| formula | system | functional | remark | result |
|---|---|---|---|---|
| Hf0.25Zr0.75O2:Ca (Pca2₁, 3.12% cation-site substitution, 1.56% of O sites vacant for charge balance) | unstressed, one Zr24Hf7CaO63 SQS, uniform polarization inversion, SA-type oxygen displacement across the cation planes, Pbcm structure on the path | DFT (PBEsol) | the same calculation in r2SCAN+rVV10 missed its lab check; real films switch at far lower fields | theoretical intrinsic coercivity from the steepest slope of the polarization-reversal path, forward 15.8 MV/cm; theoretical intrinsic coercivity from the steepest slope of the polarization-reversal path, backward 15.9 MV/cm |
| Al(CH3CH(CH2)CH3)I* → AlI* + CH3CH(CH2)CH3* on the Al-terminated D0_23-ZrAl3(110) surface | - | rev-vdW-DF2 | this method puts whole depositions too far uphill | reaction energy with each species adsorbed separately 0.43 eV |
| zinc blende Al0.67Sc0.33N with Hf on 4.17% of the cation sites and C on 4.17% of the anion sites | stress-free, one quasi-random Al30Sc16Hf2C2N46 cell | DFT-LDA | not checked against measurements | a-axis length 4.527 Å |
| CHF3 adsorbed on bare Cu(100) | coverage 0.99 per nm², intact | r²SCAN+rVV10 | - | substrate deformation energy E_def,sub 0.00 eV; ΔE_def of the adsorbate 0.00 eV; interaction energy (E_int) of the distorted fragments, adsorbate and surface -0.25 eV; nonlocal correlation contribution to the adsorption energy (dispersion) -0.16 eV; zero-point energy change upon adsorption (ΔZPE) 0.00 eV; maximum harmonic frequency of the adsorbate 3071 cm-1 |